Computed values

| compound | symmetry | case | functional | remark | result |
|---|---|---|---|---|---|
| USi | Pnma, orthorhombic | (010) surface, t_film = 5.2 Å | BEEF-vdW | doubtful: it includes the strain energy of another functional's geometry | surface energy 1.28 J/m2 |
| SrIr2O6 | P-31m, trigonal | - | r2SCAN-L | - | density of states within about 0.4 eV of the Fermi level 0.647 states/eV per atom; spin polarisation near the Fermi level 6.89 %; largest spin moment on one atom 0.526 μB |
| Ag2BrCl3 | Pm | - | optB88-vdW | - | calculated band gap 0.00 eV |
| K2Pb2AsSb | P3m1, trigonal | neutral native Sb interstitial, supercell size: 24 atoms | BEEF-vdW | - | calculated gap between filled and empty levels 0.000 eV |
| GaAl6BN8 | F-43m, cubic | neutral Li interstitial, supercell size: 32 atoms | DFT (LDA) | - | calculated gap between filled and empty levels 0.000 eV |
| Si4Ge3Sn | Cmm2, orthorhombic | neutral missing Si atom (next to 2 Ge and 2 Si), supercell size: 32 atoms | DFT (r2SCAN) | - | mean outward shift of the defect site's first shell of neighbours -0.240 Å; largest shift of a host atom 0.500 Å |
| La2PdNiSb2 | P-6m2, hexagonal | (11-20) surface, t_film = 6.7 Å | DFT-PBEsol | doubtful: the gap is so narrow that the bands may be crossed or inverted | calculated band gap 0.12 eV |
| Cd3HgS2Te2 | P3m1, trigonal | (11-20) surface, t_film = 8.7 Å | AM05 | - | electron affinity 3.88 eV |